Simulation summary

Calculations on the V_{Ge}⁰ defect (site 2 of 2) in Ge2BiGaTe5 (R3m) (relative to the pure elements, supercell of 36 atoms) with vdW-DF (remark: doubtful: it includes the strain energy of another functional's geometry) yield a formation energy of 0.22 eV.

Calculations on the Sb_{Al}⁰ defect (next to 4 As) in Al6As5Sb (C222) (relative to the pure elements, supercell of 24 atoms) with MACE-MPA-0+D3(BJ) (machine-learned potential) yield a formation energy of 1.64 eV.

With r2SCAN+SOC, we obtain for the N_{i}⁰ defect in TiTe (I41md) (36-atom simulation cell, Ti-rich chemical potentials) a formation energy of -0.34 eV.

With PBEsol, we obtain for a neutral Sb-on-Te antisite (site 1 of 2) in Y6Si2SbTe3 (P-1) (36-atom cell, from the pure elements) a formation energy of 0.71 eV.

With vdW-DF-cx, we obtain for the B_{Co}⁰ defect in La2Rh3Co2B4 (Fmmm) (relative to the pure elements, supercell of 33 atoms) (remark: doubtful: it includes the strain energy of another functional's geometry) a formation energy of 1.71 eV.

Calculations on the V_{Te}⁰ defect (site 2 of 3) in Ge5Te6 (C2/m) (33-atom simulation cell, Ge-rich chemical potentials) with r2SCAN+rVV10 (remark: doubtful: it includes the strain energy of another functional's geometry) yield a formation energy of 0.58 eV.

Calculations on the Ca_{Sr}⁰ defect (site 1 of 2) in Sr2CaPbS4 (P2/m) (relative to the pure elements, supercell of 32 atoms) with HSE06 yield a formation energy of 0.02 eV.

Calculations on a neutral Ta-on-Nb antisite (site 2 of 4) in HfTaNb6 (Amm2) (32-atom cell, from the pure elements) with N12 (remark: doubtful: it includes the strain energy of another functional's geometry) yield a formation energy of 0.03 eV.

With LAK, we obtain for the Ti_{Ta}⁰ defect in Ti2TaNbC4 (R-3m) (relative to the pure elements, supercell of 32 atoms) (remark: doubtful: it includes the strain energy of another functional's geometry) a formation energy of -0.63 eV.

With r2SCAN+D4, we obtain for a neutral In-on-Sb antisite (next to 1 Al and 3 Ga) in In2Ga4AlSb7 (Imm2) (28-atom cell, from the pure elements) (remark: doubtful: it includes the strain energy of another functional's geometry) a formation energy of 1.65 eV.

With PBEsol, we obtain for the H_{i}⁰ defect in Hf4C3Sb (P63/mmc) (relative to the pure elements, supercell of 48 atoms) a formation energy of 0.65 eV.

With HSE06, we obtain for the V_{Te}⁰ defect (site 3 of 7) in CdZn7SeTe7 (Pm) (relative to the pure elements, supercell of 32 atoms) (remark: doubtful: it includes the strain energy of another functional's geometry) a formation energy of 3.35 eV.